Computed values

With DFT (r2SCAN), we obtain for orthorhombic Al3P2As (#44) a lattice constant a of 3.918 Å, a lattice constant b of 11.75 Å, a lattice constant c of 5.536 Å, a density of 2.838 g/cm³ and a mean distance to the nearest neighbour of 2.382 Å.